Simulation summary

Calculations on Mg₂RuAl₃ (P6₃/mmc, #194) with r2SCAN yield an average atomic basin volume of magnesium from Bader analysis of 6.3 Å³, an average atomic basin volume of ruthenium from Bader analysis of 40.1 Å³ and an average atomic basin volume of aluminum from Bader analysis of 15.9 Å³. Calculations on NiP₂TeO₈ (P-1, #2) with r2SCAN+U yield a first-order pressure coefficient of the electronic gap of -78.5 meV/GPa, a calculated V(dE_g/dV) of 1.32 eV, a calculated dE_g^dir/d ln V of 1.35 eV, a d(log moment)/d(log volume) of 0.00 and a B of 16.8 GPa. With r2SCAN+rVV10, we obtain for LiPaS₃ (C2/m, #12) a convex hull distance ΔE_hull of 44 meV atom⁻¹, a cohesive energy (E_coh) of 5.23 eV per atom, a density of 4.58 g/cm^3 and an E_form (SOC) of -1.700 eV per atom. Calculations on HfZr₂Ni₃PdAs₄ (Pm, #6) with r2SCAN yield a shear modulus μ of 65.1 GPa, a Young's modulus of 169 GPa, a Poisson's ratio σ of 0.30, a density of 8.63 g/cm^3, a B of 140 GPa and an A^U of 0.16. With r2SCAN, we obtain for Pd₄As (P-42₁c, #114) an imaginary part of the interband dielectric function at 3 eV of 10 and an imaginary part of the interband dielectric function at 5 eV of 6.9. With r2SCAN, we obtain for Ag15Al4Sn (P4/mmm) a n(Ag 4d) per atom summed over filled states of 9.8, an occupied Ag 4d band center relative to the Fermi level of -5.23 eV, a n(Al 3p) per atom summed over filled states of 2.6, an occupied Al 3p band center relative to the Fermi level of -3.49 eV, a n(Sn 5s) per atom summed over filled states of 1.7 and an occupied Sn 5s band center relative to the Fermi level of -7.41 eV. Calculations on NbPd3In2 (P4/mmm) with r2SCAN yield a bulk modulus B_0 of 154 GPa. Calculations on HfTa2Se6 (C2/m) with r2SCAN+rVV10 yield an imaginary part of the interband dielectric function at 3 eV of 3.1 and an imaginary part of the interband dielectric function at 5 eV of 9.2. With r2SCAN, we obtain for La₂SiN₃ (Cmce, #64) an unscreened intraband plasma energy of 3.23 eV, a smallest principal value of unscreened ħω_p of 2.68 eV, a lowest bulk plasmon energy of 1.47 eV, a width of the transparent region above the plasmon frequency of 0.26 eV, a solar energy absorption of an opaque layer of 66 % and a visible transmittance T_vis at a film thickness of 10 nm of 84 %. Calculations on Ni₃PoO₆ (R3, #146) with r2SCAN+U yield a n(Ni 3d) per atom summed over filled states of 8.2, a mean energy of the filled nickel 3d states measured from the valence band edge of -2.68 eV, a n(Po 6p) per atom summed over filled states of 1.4, a mean energy of the filled polonium 6p states measured from the valence band edge of -5.48 eV, a n(O 2p) per atom summed over filled states of 5.1 and a mean energy of the filled oxygen 2p states measured from the valence band edge of -3.10 eV. Calculations on W3Rh2Ir3 (Immm) with r2SCAN yield a plasma energy of 5.26 eV, a root mean square (RMS) electron velocity on the Fermi surface of 5.29 ×10⁵ m/s, an interconnect figure of merit ρλ of 10.5 ×10⁻¹⁶ Ω m², a smallest principal plasma frequency of 4.00 eV, an ω_p,max of 6.09 eV and a resistivity–mean free path product along the best axis of 7.75 ×10⁻¹⁶ Ω m². With r2SCAN, we obtain for Ra₃Cm₂MoO₉ (P-3m1, #164) a volume of 16.8 Å^3/atom. Calculations on La₄Rh₃Cu (Pmm2, #25) with r2SCAN yield a shear modulus μ of 15.2 GPa, a Young's modulus of 42.6 GPa, a Poisson's ratio σ of 0.40, a density of 8.04 g/cm^3, a B of 69.8 GPa and an A^U of 1.8. Calculations on Y4N2Te3 (P21/c) with r2SCAN+rVV10 yield a distance between the nearest yttrium and nitrogen atoms of 2.20 Å and a distance between the nearest yttrium and tellurium atoms of 3.06 Å. With r2SCAN, we obtain for Ta3GaB2 (P63/mmc) a R(450 nm) of 47 %, a R(550 nm) of 50 %, a R(633 nm) of 53 % and a R(650 nm) of 54 %. With HSE06, we obtain for CdS (R3m) a calculated E_gap of 2.20 eV. In experiments on CdS (wurtzite, P63mc), the band gap is 2.5 eV (bulk). With r2SCAN, we obtain for VCo2B4 (Immm) a R(450 nm) of 45 %, a R(550 nm) of 54 %, a R(633 nm) of 59 % and a R(650 nm) of 58 %. With r2SCAN shifted to the HSE06 gap, we obtain for Na₂Se₃ (disodium triselenide) (Pnma, #62) a long-wavelength index of refraction of 2.56, a high-frequency relative permittivity of 6.58, a refractive index at 589 nm of 2.98, a Δn(λ → ∞) of 1.116, a Δn(589 nm) of 1.739 and an absorption threshold for vertical transitions at α = 1 μm⁻¹ of 2.53 eV. With r2SCAN+rVV10, we obtain for C12H26Cl2N2O4Pd (P-1) a shear modulus μ of 8.7 GPa, a Young's modulus of 22.3 GPa, a Poisson's ratio σ of 0.27, a density of 1.90 g/cm^3, a B of 15.9 GPa and an A^U of 0.93. Calculations on Zr2PtGe2 (C2/m) with r2SCAN (remark: metallic, and in good metals electrons carry most of the heat) yield a Pugh ratio (K/G) of 2.25, a longitudinal acoustic velocity of 5.09 km s⁻¹, a shear sound velocity of 2.69 km s⁻¹, an average speed of sound of 3.01 km s⁻¹, a Debye temp. of 341 K and a κ_ph,min of 0.84 W/(m·K). Calculations on Zr5TaFe4 (P4/mmm) with r2SCAN yield a volume of 17.1 Å^3/atom. Calculations on TaMo₃Se₂S₆ (Pmm2, #25) with r2SCAN+rVV10 yield a 5d-projected local density of states at the Fermi level per eV per tantalum atom of 0.74, a 4d-projected local density of states at the Fermi level per eV per molybdenum atom of 0.35, a 4p-projected local density of states at the Fermi level per eV per selenium atom of 0.035 and a 3p-projected local density of states at the Fermi level per eV per sulfur atom of 0.10. Calculations on C₁₇H₁₄FNO₃ (P2₁, #4) with r2SCAN+rVV10 shifted to the HSE06 gap yield an absorption threshold for vertical transitions at α = 1 μm⁻¹ of 5.06 eV, a calculated E_onset − E_g of 0.00 eV, an absorption threshold for vertical transitions at α = 10 μm⁻¹ of 5.12 eV, an α at 589 nm (direct transitions only) of 0.00 per μm and a photovoltaic efficiency limit of a 0.5 μm film from direct optical transitions of 0.0 %. Calculations on Cu2Cr3TaS8 (Pmna) with r2SCAN yield a cohesive energy including spin-orbit coupling of 4.49 eV per atom.